crystal & symmetry & method & result \\
\hline
BLaO$_{5}$Si & P3$_{1}$ & r2SCAN, quasi-harmonic to first order & direction-averaged linear expansion coefficient α$_{L}$(300 K) computed with the r2SCAN functional 3.7 ×10⁻⁶ K⁻¹; mean linear CTE (300–1000 K, r2SCAN) 5.0 ×10⁻⁶ K⁻¹; thermodynamic Gruneisen parameter γ$_{th}$ at T = 300 K from the r2SCAN meta-GGA 0.73; r2SCAN thermal pressure coefficient at 300 K 1.62 MPa/K \\
Hf2TiTaAl3 & P6mm & r2SCAN, quasi-harmonic to first order & direction-averaged linear expansion coefficient α$_{L}$(300 K) computed with the r2SCAN functional 7.5 ×10⁻⁶ K⁻¹; mean linear CTE (300–1000 K, r2SCAN) 8.0 ×10⁻⁶ K⁻¹; thermodynamic Gruneisen parameter γ$_{th}$ at T = 300 K from the r2SCAN meta-GGA 1.40; r2SCAN thermal pressure coefficient at 300 K 3.02 MPa/K \\
EuInZn & Pnma & r2SCAN, quasi-harmonic to first order & direction-averaged linear expansion coefficient α$_{L}$(300 K) computed with the r2SCAN functional 18.5 ×10⁻⁶ K⁻¹; thermodynamic Gruneisen parameter γ$_{th}$ at T = 300 K from the r2SCAN meta-GGA 1.54; r2SCAN thermal pressure coefficient at 300 K 2.56 MPa/K \\
EuFe4P12 & Im-3 & r2SCAN, quasi-harmonic to first order & direction-averaged linear expansion coefficient α$_{L}$(300 K) computed with the r2SCAN functional 7.4 ×10⁻⁶ K⁻¹; mean linear CTE (300–1000 K, r2SCAN) 8.4 ×10⁻⁶ K⁻¹; thermodynamic Gruneisen parameter γ$_{th}$ at T = 300 K from the r2SCAN meta-GGA 1.34; r2SCAN thermal pressure coefficient at 300 K 3.37 MPa/K \\